Bi2MgO5 (P21/c, monoclinic)
functional: r2SCAN meta-GGA
effective hole mass along a direction 14° from the a axis: 3.4 m₀
mh* (∥ b): 6.9 m₀
mh* (14° from c*): 14 m₀

alpha-boron oxide (P3121, trigonal)
functional: r2SCAN meta-GGA
hole effective mass in the ab plane: 9.4 m₀
m*h,∥c: 8.7 m₀

CsTl2SF (P21/m, monoclinic)
functional: r2SCAN+rVV10
mh* (∥ b): 0.50 m₀
m*h,∥c: 0.51 m₀
mh* (⊥ bc plane): 10 m₀

AgCuPu2O8 (P-1, triclinic)
functional: r2SCAN meta-GGA
hole mass 15° off the (010) normal: 3.3 m₀
hole mass 18° off the bc-plane normal: 4.7 m₀
effective mass of holes in a direction inclined at 18° to [111]: 10 m₀

TlCdRhCl6 (P312, trigonal)
functional: r2SCAN+rVV10
hole effective mass in the ab plane: 4.0 m₀
m*h,∥c: 1.5 m₀

Na2Cu(CO3)(SO4) (P21/m, monoclinic)
functional: r2SCAN meta-GGA
mh* (∥ b): 0.76 m₀

Sr4Zr3O10 (I4/mmm, tetragonal)
functional: r2SCAN meta-GGA
hole effective mass in the ab plane: 2.9 m₀
m*h,∥c: 1.8 m₀

Ba2CaWN4 (Pbca)
functional: r2SCAN meta-GGA
effective mass of holes in the a direction: 4.0 m₀
mh* (∥ b): 6.7 m₀
m*h,∥c: 7.1 m₀